DFT results

[HSE06 on r2SCAN geometries] amorphous InGaZnO4 of low density (5.24 g/cm³), O atom (bonded to 2 Ga and 1 Zn at 1.82 to 2.01 Å), defect-free, quenched sample 6 (remark: such values missed their lab check; a learned potential made the glass): C_Q(¹⁷O) = 4.43 MHz
[optB88-vdW//r2SCAN+rVV10] amorphous Si2N2O with 1.7 NH2, 3.4 OH and 3.4 NH per nm², reaction N-H* + Hf(NMe2)4 → N-Hf(NMe2)3* + HNMe2 (Hf(NMe2)4 = tetrakis(dimethylamido)hafnium), 1.18 nm² cell (remark: r2SCAN+rVV10 missed its lab check on barriers; its edge-sharing tetrahedra may be unusually reactive; one patch of a glass that a learned potential made; the saddle may be that of another motion; the slab has a lower form): energy of the transition state with respect to the separated reactants = -1.21 eV
[DFT-r2SCAN] Al adatom on Al/Nb-terminated D022 Al3Nb(112), ideal cut (remark: not checked against measurements; uses lower magnetic states in which it wasn't relaxed): effective formation energy at 300 °C relative to the stoichiometric bulk crystal = 0.82 eV
[r2SCAN+rVV10] HfO2 (polar orthorhombic Pca2₁) doped with In on 6.25% of the cation sublattice and charge-balanced by vacancies on 1.56% of O sites, (111) film at -2% biaxial strain, one quasi-random Hf30In2O63 cell: crystal volume per cation-sublattice site = 32.58 Å3, mean polar shift of the anions from ideal fluorite positions = 0.276 Å, in-plane film stress, averaged over the two in-plane directions (tensile > 0) = -8.2 GPa